Task: estimate the hybrid DFT (HSE06) result for Na₃ZnO(PO₄) (#33).
Answer: theoretical bandgap 4.57 eV

Q: What does hybrid DFT (HSE06) give for RbSi₃As₃ (#10)?
A: The theoretical bandgap is 1.87 eV.